Computed values

| formula | system | theory | remark | molecular desorption activation energy from the local Arrhenius slope at 250 °C [eV] | log10 of the molecular desorption rate constant in s⁻¹ at 150 °C | log10 of the molecular desorption rate constant in s⁻¹ at 250 °C | log10 of the molecular desorption rate constant in s⁻¹ at 350 °C | log10 of the molecular desorption rate constant in s⁻¹ at 450 °C |
|---|---|---|---|---|---|---|---|---|
| disordered RuO2 adlayer on Ru(0001) with surface OH coverage of 3.8 per nm² (model of native RuOx on Ru) | MoO2Br2 adsorbed, 1.57 nm² cell | transition-state theory on optB88-vdW//r²SCAN+rVV10 | not checked against measurements; includes a change of the surface's moments; its electronic state is in doubt; one patch of a glass that a learned potential made; the adsorbed molecule has a nearly broken bond | 1.87 | -3.6 | 0.7 | 3.6 | 5.6 |